Simulation summary

PBEsol on r2SCAN geometries run on hexagonal zirconium diboride (space group #191), Na interstitial (remark: not checked against measurements; may not be converged with the cell's size) finished: heat of solution of Na from bulk sodium = 11.55 eV
HSE06 on r2SCAN geometries run on amorphous In-Ga-O with In:Ga = 1:2, O atom (bonded to 1 In and 1 Ga; 2.70 Å from the defect) at interstitial H (charge -1; as a hydroxyl; nearest metals Ga at 2.4 Å, Ga at 2.5 Å, Ga at 2.6 Å, Ga at 2.6 Å and In at 2.8 Å) (remark: such values missed their lab check; a learned potential made the glass; metals trap two of the electrons, and in HSE06 such forms are almost never as stable as charge +1; includes a lasting rearrangement of the glass) finished: ¹⁷O quadrupolar coupling constant C_Q = -7.30 MHz